First-principles data

formula & symmetry & method & formation energy per atom [eV per atom] \\
\hline
Li$_{4}$CoFe$_{3}$O$_{8}$ & R$\bar{3}$m, rhombohedral & DFT (r2SCAN) & -1.8 \\
Nb$_{2}$B$_{3}$Br$_{15}$ & P3, trigonal & r²SCAN+D4 & -0.7 \\
Cs$_{7}$Ag$_{3}$Sn$_{4}$ & P$\bar{4}$3m, cubic & DFT (PBE) & -0.1 \\
Sr$_{2}$CrCl$_{6}$ & C2, monoclinic & r²SCAN+U & -2.3 \\